Computed values

r2SCAN meta-GGA gives PbSc₂Te₃Se (space group Pnma) a shear modulus of 23 GPa and a Young's modulus of 58 GPa.

r2SCAN meta-GGA predicts that Mg₂OsH₆ (space group Fm3̄m) has a shear modulus of 59 GPa and a Young's modulus of 143 GPa.